{"formula": "Mg8RhBi2", "sg": "C2/m, no. 12", "xc": "r2SCAN", "states at the Fermi level [per eV per atom]": 0.32}
{"formula": "Y5RuAg4", "sg": "P4/mmm, no. 123", "xc": "r2SCAN", "states at the Fermi level [per eV per atom]": 0.62}
{"formula": "HfCo2SiC", "sg": "Cmcm, no. 63", "xc": "r2SCAN", "states at the Fermi level [per eV per atom]": 0.32}
{"formula": "ScHfRu2", "sg": "P4/mmm", "xc": "r2SCAN", "states at the Fermi level [per eV per atom]": 0.41}
{"formula": "La4YAu5", "sg": "P4/mmm, no. 123", "xc": "r2SCAN", "states at the Fermi level [per eV per atom]": 0.72}
{"formula": "In2Bi", "sg": "Cmcm, no. 63", "xc": "r²SCAN+rVV10", "states at the Fermi level [per eV per atom]": 0.44}
{"formula": "LaPdGa3", "sg": "Cmcm, no. 63", "xc": "r2SCAN", "states at the Fermi level [per eV per atom]": 0.42}
{"formula": "La5Cu2Bi", "sg": "I4/mcm, no. 140", "xc": "r2SCAN", "states at the Fermi level [per eV per atom]": 0.90}
{"formula": "YPt", "sg": "Cmcm, no. 63", "xc": "r2SCAN", "states at the Fermi level [per eV per atom]": 0.68}
{"formula": "CaPd6Ag6", "sg": "Immm, no. 71", "xc": "r2SCAN", "states at the Fermi level [per eV per atom]": 0.35}
{"formula": "CaAu10Bi", "sg": "Pmmm, no. 47", "xc": "r2SCAN", "states at the Fermi level [per eV per atom]": 0.35}
{"formula": "KRh2Se4", "sg": "P2/m", "xc": "r²SCAN+rVV10", "states at the Fermi level [per eV per atom]": 0.78}
{"formula": "Rb8Au2HgO", "sg": "P-1", "xc": "r2SCAN", "states at the Fermi level [per eV per atom]": 0.35}
{"formula": "Zr5SiSb2", "sg": "I4/mcm, no. 140", "xc": "r2SCAN", "states at the Fermi level [per eV per atom]": 0.58}
{"formula": "Cu3Mn4ThO12", "sg": "Im-3, no. 204", "xc": "r²SCAN+U", "states at the Fermi level [per eV per atom]": 0.20}
{"formula": "Ti2FeIrSb2", "sg": "R3m, no. 160", "xc": "r2SCAN", "states at the Fermi level [per eV per atom]": 0.39}